First-principles data

Formula & Symmetry & Case & Theory & DOS near E_F (about ±0.4 eV) [states/eV per atom] \\
\hline
Ti-Ag compound Ti2Ag & I4/mmm, No. 139 & cadmium substituting for titanium, doped with 25% cadmium & r²SCAN & 0.924 \\